Calculated properties

crystal	space group	expt.	theory	result
Al1 K3 O3	#12	-	DFT (r2SCAN)	heat of formation -2.17 eV atom⁻¹
Cl2 Co1	#227	Cl2 Co1 (rhombohedral, R-3m): ordered moment 3.1 μB (for Co, neutron diffraction)	r2SCAN+U	largest site-resolved magnetic moment 2.68 Bohr magnetons; magnetic polarization J 0.54 T; FM stabilisation energy against the most favourable competing order 1 meV per magnetic atom
Fe2 Na3 O6 Sb1	#12	-	DFT-PBE	heat of formation -1.37 eV atom⁻¹
C1 I2 Lu2	#166	-	r2SCAN+rVV10	calculated bandgap 0.65 eV
CaAl2Si2-type BaMg2As2	-	-	DFT (r2SCAN)	mass density 4.13 g/cm3; decomposition energy ΔE_d (compound minus competing phases) -123 meV atom⁻¹; atomization energy per atom 3.39 eV atom⁻¹
Ba1 Cr1 Se2	#63	-	DFT-PBE	largest site-resolved magnetic moment 3.09 Bohr magnetons; magnetic polarization J 0.00 T; FM stabilisation energy against the most favourable competing order -278 meV per magnetic atom
Bi1 H1 Sr1 Zn1	#156	-	DFT (r2SCAN)	mass density 6.69 g/cm3; atomization energy per atom 2.60 eV atom⁻¹
B3 I4 S3 Se2	#10	-	hybrid DFT (HSE06)	calculated direct band gap 1.25 eV